A C atom (in C11H13Hf; bonded to 3 H and Hf, and to 3 Ru of the surface) of reacted HfCp2Me2 (split into C11H13Hf (on Ru) and CH3 (on Ru)) on adsorbate-free Ru(0001) (coverage 0.99 per nm²) was studied in RPBE ΔSCF on r2SCAN+rVV10 geometries (remark: not checked against measurements; other products may be lower), where its core-level C 1s binding-energy shift (relative to C bonded to 3 H and Hf in gaseous HfCp2Me2, after adding the adsorbate-free surface's work function) equals 1.38 eV.

Within PBEsol ΔSCF on r2SCAN+rVV10 geometries, a C atom (bonded to 2 H and 2 C; one of 2 alike) of intact adsorbed tricarbonyl(1,3-cyclohexadiene)ruthenium on clean (100)-oriented TiN surface (coverage 0.86 per nm²) (remark: not checked against measurements; the hole is probably overscreened in this small cell; a charge-transfer final state, so the main line may lie higher) is found to have a core-level C 1s binding-energy shift (relative to C bonded to 2 H and 2 C in gaseous Ru(chd)(CO)3, after adding the adsorbate-free surface's work function) of -2.14 eV.

A C atom (bonded to 2 H and 2 C) of intact adsorbed EtCOOH on bare (010) surface of NiSi (space group Pnma, b < a and b < c) (coverage 0.89 per nm²) was studied in RPBE ΔSCF on r2SCAN+rVV10 geometries (remark: not checked against measurements; the thin slab distorts; the surface is metastable, as it has a lower form; at best metastable, as a reacted form is lower; a bond of the surface opens), where its core-level C 1s binding-energy shift (relative to C bonded to 2 H and 2 C in gaseous EtCOOH, after adding the adsorbate-free surface's work function) equals -2.02 eV.

A C atom (in a molecule with no bond to the surface; bonded to 2 H, C and Ga; one of 3 alike) of intact adsorbed GaEt3 on amorphous SiO2 with 4.1 Si-CH3 per nm² (coverage 0.69 per nm²) was studied in HSE06 ΔSCF on r2SCAN+rVV10 geometries (remark: not checked against measurements; one small patch, and a learned potential made the glass), where its core-level C 1s binding-energy shift (relative to C bonded to 2 H, C and Ga in gaseous GaEt3) equals -1.37 eV.

A C atom (in C5H15N2Si; bonded to 3 H and N; one of 4 alike) of reacted SiMe2(NMe2)2 (split into C5H15N2Si (on W) and CH3 (on W)) on adsorbate-free W(110) (coverage 0.88 per nm²) was studied in RPBE ΔSCF on r2SCAN+rVV10 geometries (remark: not checked against measurements; other products may be lower; the hole is probably overscreened in this small cell; a charge-transfer final state, so the main line may lie higher), where its core-level C 1s binding-energy shift (relative to C bonded to 3 H and N in gaseous SiMe2(NMe2)2, after adding the adsorbate-free surface's work function) equals -0.13 eV.

Within PBEsol ΔSCF on r2SCAN+rVV10 geometries, a C atom (in C6H18N3Sn; bonded to 3 H and N; one of 6 alike) of the adsorbed product of the step N-H* + Sn(NMe2)4 → N-Sn(NMe2)3* + HNMe2 on (0001) face of beta-Si$_{3}$N$_{4}$ bearing 6.0 NH$_{2}$ and 6.0 NH species per square nanometre (coverage 0.67 per nm²) (remark: not checked against measurements; the product may have lower forms) is found to have a core-level C 1s binding-energy shift (relative to C bonded to 3 H and N in gaseous Sn(NMe2)4) of -0.98 eV.

A C atom (in C2H6In; bonded to 3 H and In, and to Mo of the surface) of the adsorbed product of the step InMe3 → InMe2* + Me* on adsorbate-free Mo(110) (coverage 0.89 per nm²) was studied in r2SCAN ΔSCF on r2SCAN+rVV10 geometries (remark: not checked against measurements; the product may have lower forms), where its core-level C 1s binding-energy shift (relative to C bonded to 3 H and In in gaseous InMe3, after adding the adsorbate-free surface's work function) equals -1.45 eV, its initial-state part of the C 1s shift (relative to C bonded to 3 H and In in gaseous InMe3, after adding the adsorbate-free surface's work function) equals 1.45 eV and its final-state (screening) part of the C 1s shift (relative to C bonded to 3 H and In in gaseous InMe3, after adding the adsorbate-free surface's work function) equals -2.90 eV.

A C atom (bonded to 2 H and C, and to Ga of the surface) of intact adsorbed (3-dimethylaminopropyl)dimethylindium on bare amorphous InGaZnO$_{4}$ substrate (coverage 0.86 per nm²) was studied in HSE06 ΔSCF on r2SCAN+rVV10 geometries (remark: not checked against measurements; one small patch, and a learned potential made the glass; partly dissociated, with a bond stretched by over 18%; at best metastable, as a reacted form is lower), where its core-level C 1s binding-energy shift (relative to C bonded to 2 H, C and In in gaseous InMe2(dmp)) equals 0.51 eV.

A C atom (bonded to 2 H, C and S) of intact adsorbed BuSH on p(2×2) asymmetric-dimer reconstruction of clean Si(100) (coverage 0.85 per nm²) was studied in r2SCAN ΔSCF on r2SCAN+rVV10 geometries (remark: not checked against measurements; less sure, as electrons probably drifted into a level that the hole pulls down), where its core-level C 1s binding-energy shift (relative to C bonded to 2 H, C and S in gaseous BuSH) equals -0.69 eV and its final-state (screening) part of the C 1s shift (relative to C bonded to 2 H, C and S in gaseous BuSH) equals -2.15 eV.

Within PBEsol ΔSCF on HSE06 geometries, a C atom (bonded to 1 C at 1.47 Å and 3 Si at 1.83 to 1.92 Å; bonded to the added C; 3.4 Å into the 4H-SiC from the interface at the C face (000-1) of 4H-SiC) at interstitial C (charge -1; spin moment 1 μB; 2.2 Å into the 4H-SiC from the interface at the C face (000-1) of 4H-SiC) in a stack of SiO2 on the polar faces of 4H-SiC (remark: atoms' shifts narrowly missed their lab check; one small model of the interface; the mean of any spin-split line) is found to have a core-level C 1s binding-energy shift (relative to the mean line inside the 4H-SiC without the defect) of -0.31 eV.

A C atom (in C12H33HfN4; bonded to 3 H and C; 1.1 Å above the adsorbate-free surface's top heavy atom) of reacted Hf(NEtMe)4 (turned into C12H33HfN4 (with H from the slab, on O)) on am-Al$_{2}$O$_{3}$ with a surface OH concentration of 7.2 per nm² (coverage 0.45 per nm²) was studied in r2SCAN ΔSCF on r2SCAN+rVV10 geometries (remark: not checked against measurements; one small patch, and a learned potential made the glass; the surface is metastable, as it has a lower form; other products may be lower), where its core-level C 1s binding-energy shift (relative to C bonded to 3 H and C in gaseous Hf(NEtMe)4) equals 0.35 eV, its initial-state part of the C 1s shift (relative to C bonded to 3 H and C in gaseous Hf(NEtMe)4) equals 1.16 eV and its final-state (screening) part of the C 1s shift (relative to C bonded to 3 H and C in gaseous Hf(NEtMe)4) equals -0.81 eV.

Within r2SCAN ΔSCF on r2SCAN+rVV10 geometries, a C atom (bonded to 3 H and Al; C-Al 1.96 Å) of intact adsorbed AlMe3 on amorphous HfO2 with 6.7 OH per nm² (coverage 0.84 per nm²) (remark: not checked against measurements; one small patch, and a learned potential made the glass; a bond of the surface opens) is found to have a core-level C 1s binding-energy shift (relative to C bonded to 3 H and Al in gaseous AlMe3) of -1.71 eV, an initial-state part of the C 1s shift (relative to C bonded to 3 H and Al in gaseous AlMe3) of -0.96 eV and a final-state (screening) part of the C 1s shift (relative to C bonded to 3 H and Al in gaseous AlMe3) of -0.75 eV.

A C atom (bonded to 3 H and Al; one of 2 alike) of intact adsorbed AlMe2Cl on clean (110)-oriented NiAl surface (coverage 1.08 per nm²) was studied in RPBE ΔSCF on r2SCAN+rVV10 geometries (remark: not checked against measurements), where its core-level C 1s binding-energy shift (relative to C bonded to 3 H and Al in gaseous AlMe2Cl, after adding the adsorbate-free surface's work function) equals -2.34 eV.

Within RPBE ΔSCF on r2SCAN+rVV10 geometries, a C atom (in C3H5O; bonded to 2 H and 2 C) of reacted EtCOOH (split into C3H5O (on Ir and O) and OH (on Ir)) on Ir(111), with a quarter layer of O in fcc hollows (2×2) (coverage 0.98 per nm²) (remark: not checked against measurements; other products may be lower) is found to have a core-level C 1s binding-energy shift (relative to C bonded to 2 H and 2 C in gaseous EtCOOH, after adding the adsorbate-free surface's work function) of -1.14 eV.

Within r2SCAN ΔSCF on r2SCAN+rVV10 geometries, a C atom (bonded to H, 2 C and Ru; one of 3 alike) of intact adsorbed (2,4-dimethylpentadienyl)(ethylcyclopentadienyl)ruthenium on clean (110)-oriented RuAl surface (coverage 1.00 per nm²) (remark: not checked against measurements; partly dissociated, with a bond stretched by over 18%) is found to have a core-level C 1s binding-energy shift (relative to C bonded to H, 2 C and Ru in gaseous Ru(EtCp)(dmpd), 1.43, 1.43 and 2.20 Å from its heavy neighbours, after adding the adsorbate-free surface's work function) of -1.14 eV, an initial-state part of the C 1s shift (relative to C bonded to H, 2 C and Ru in gaseous Ru(EtCp)(dmpd), 1.43, 1.43 and 2.20 Å from its heavy neighbours, after adding the adsorbate-free surface's work function) of 1.19 eV and a final-state (screening) part of the C 1s shift (relative to C bonded to H, 2 C and Ru in gaseous Ru(EtCp)(dmpd), 1.43, 1.43 and 2.20 Å from its heavy neighbours, after adding the adsorbate-free surface's work function) of -2.33 eV.

A C atom (in C3H9Si; bonded to 3 H and Si; one of 3 alike) of the adsorbed product of the step O-H* + SiMe3(NMe2) → O-SiMe3* + HNMe2 on surface-hydroxylated bixbyite-structured In$_{2}$O$_{3}$(111) bearing 3.4 bridge-bonded OH per nm² (coverage 0.56 per nm²) was studied in PBEsol ΔSCF on r2SCAN+rVV10 geometries (remark: not checked against measurements; the product may have lower forms), where its core-level C 1s binding-energy shift (relative to C bonded to 3 H and Si in gaseous SiMe3(NMe2)) equals -1.29 eV.

A C atom (in C4H9S; bonded to 2 H and 2 C; one of 2 alike) of reacted BuSH (split into C4H9S (on Zr) and H (on O)) on hydroxylated monoclinic ZrO$_{2}$($\bar{1}$11) surface (4.5 bridging OH/nm²) (coverage 0.75 per nm²) was studied in r2SCAN ΔSCF on r2SCAN+rVV10 geometries (remark: not checked against measurements; other products may be lower), where its core-level C 1s binding-energy shift (relative to C bonded to 2 H and 2 C in gaseous BuSH, 1.52 and 1.53 Å from its heavy neighbours) equals -1.49 eV, its initial-state part of the C 1s shift (relative to C bonded to 2 H and 2 C in gaseous BuSH, 1.52 and 1.53 Å from its heavy neighbours) equals -0.28 eV and its final-state (screening) part of the C 1s shift (relative to C bonded to 2 H and 2 C in gaseous BuSH, 1.52 and 1.53 Å from its heavy neighbours) equals -1.21 eV.

Within PBEsol ΔSCF on r2SCAN geometries, the C$_\text{i}$-C$_\text{i}$ complex in 4H-carborundum (P6$_{3}$mc, hexagonal) (4H polytype, charge 0, on the C site with 4 Si at 1.88 to 1.90 Å, atom: C with 1 C at 1.45 Å and 3 Si at 1.82 to 1.86 Å, bonded to the defect's own C) (remark: such values missed their lab check) is found to have a core-level C 1s binding-energy shift (relative to the same site in the perfect crystal) of -0.40 eV and a core-level C 1s binding-energy shift (relative to the mean over C's sites in the perfect crystal) of -0.42 eV.

A C atom (in C3H7ClSi; bonded to 2 H, C and Si) of reacted Si(nPr)Cl3 (split into C3H7ClSi (on Co) and 2 × Cl (on Co)) on bare Co(0001) (coverage 1.19 per nm²) was studied in PBEsol ΔSCF on r2SCAN+rVV10 geometries (remark: not checked against measurements; other products may be lower), where its core-level C 1s binding-energy shift (relative to C bonded to 2 H, C and Si in gaseous Si(nPr)Cl3, after adding the adsorbate-free surface's work function) equals -1.65 eV.

A C atom (in C2H5O; bonded to 2 H, O and C) of reacted EtOH (split into C2H5O (on Ga) and H (on N)) on bare GaN(10-10) (coverage 1.01 per nm²) was studied in r2SCAN ΔSCF on r2SCAN+rVV10 geometries (remark: not checked against measurements; other products may be lower), where its core-level C 1s binding-energy shift (relative to C bonded to 2 H, O and C in gaseous EtOH) equals -1.80 eV, its initial-state part of the C 1s shift (relative to C bonded to 2 H, O and C in gaseous EtOH) equals -0.14 eV and its final-state (screening) part of the C 1s shift (relative to C bonded to 2 H, O and C in gaseous EtOH) equals -1.66 eV.